Simulation summary

Within hybrid DFT (HSE06), the (110) surface of TiPdNiAl (F-43m) (8.5 Å film) (remark: doubtful: it includes the strain energy of another functional's geometry) is found to have a surface energy per unit area of 1.69 J/m2.
Within hybrid DFT (HSE06), the (010) Ca2YAu2AgIn3 surface (#38) (20.3 Å film) (remark: doubtful: it includes the strain energy of another functional's geometry) is found to have a surface energy per unit area of 0.95 J/m2.
the (100) K3H2F surface (#71) (7.7 Å film) was studied in DFT (r2SCAN), where its surface energy per unit area equals 0.37 J/m2.
the (010) Ta5Mo surface (#65) (6.9 Å film) was studied in HISS (remark: doubtful: it includes the strain energy of another functional's geometry), where its surface energy per unit area equals 2.97 J/m2.